Simulation summary

Cs₆MgTl₆Sn₆ [R-3], (12-32)-oriented surface / r2SCAN (remark: may be polar) / surface energy per unit area: 0.24 J/m²
Ti₃O₅ [Cc] / r²SCAN+U, with HSE06's ε∞ / static εr: 23.9
Mn₃Co₃Ge₂Si [P-62m] / r2SCAN / largest local moment: 3.50 μB / net magnetization: 1.42 T / unsigned degree of spin polarisation at EF: 62 % / energy change from FM to the most stable non-FM ordering: 110 meV per magnetic atom
MgBe2S3 [R3m] / r²SCAN+rVV10 / incompressibility: 79 GPa
ordered Ge₀.₇₅Si₀.₂₅ [I-42d], (211)-oriented surface / r2SCAN (remark: may be polar) / surface energy per unit area: 1.28 J/m²
Ba₂V₂O₅ [P4/mmm] / r2SCAN / mass density: 6.04 g/cc / decomposition energy (negative if stable): 89 meV per atom / cohesive energy: 5.84 eV atom⁻¹ / total density of states (TDOS) at EF: 0.45 per eV per atom
Ge7Si [P-43m] / r²SCANh / magnetization M: 0.00 μB per atom
Sr₂Pd₉Sb₃ [C2/c] / r2SCAN / volume per atom: 19.2 A^3/atom
NaC₆ [Immm], spin-orbit: if heavy / anisotropic Eliashberg theory in r²SCAN / Tc (anisotropic Eliashberg, r2SCAN, any SOC correction included): 33.6 K
Te₈S [C2], temperature: 300 / r²SCAN+rVV10 / largest eigenvalue of κ_lat (r2SCAN, phonon BTE, T = 300 K): 1.65 W m-1 K-1 / lattice contribution to the thermal conductivity at room temperature (directional average, single isotope per element, r2SCAN + BTE): 1.11 W m-1 K-1 / relative weight of four-phonon processes in the scattering of heat-conducting phonons at room temperature (r2SCAN Boltzmann transport): 6.8 % / phonon mean free path at which the normalized cumulative κL reaches 0.5 (BTE with r2SCAN, T = 300 K): 24.1 nm / BTE-calculated LTC along the a axis at room temperature using r2SCAN: 1.35 W m-1 K-1 / κ_lat,b (300 K, BTE, r2SCAN): 0.79 W m-1 K-1
ZnBiSb [P4₁2₁2] / r2SCAN / formation energy from the elements: 0.01 eV atom⁻¹
Sc₄HfTiN₆ [C2] / r2SCAN / magnetization M: 0.00 μB per atom